DFT results

When Mo (Im-3m, cubic) (uniaxial tension along [111] superimposed on a constant hydrostatic tensile stress of 2 GPa, other stress components relaxed, stress and strain relative to the hydrostatic state) is calculated with r2SCAN (remark: past the first instability in r2SCAN), the interatomic distance for the most elongated Mo–Mo neighbor pair under 22.5% tensile strain is 3.352 angstrom, the interatomic distance for the most elongated Mo–Mo neighbor pair under 25% tensile strain is 3.420 angstrom and the interatomic distance for the most elongated Mo–Mo neighbor pair under 27.5% tensile strain is 3.488 angstrom.